At the PET-OMAD-S (machine-learned potential) level, Ba4Zn (space group No. 139) shows a min. optical phonon freq. at Γ (imag. as negative) of 30.95 cm-1.
According to optB88-vdW, AuCu2Zn (space group No. 123) has a min. optical phonon freq. at Γ (imag. as negative) of 91.99 cm-1.